Simulation summary

## NaCl-type MnN
r²SCAN results
energy required to liberate one N2 molecule: 1.20 eV per molecule
first-step weight loss due to N2 release: 6.8 %

## AcMnN2 in No. 59
r²SCAN results
remark: the crystal is unstable
energy required to liberate one N2 molecule: 2.97 eV per molecule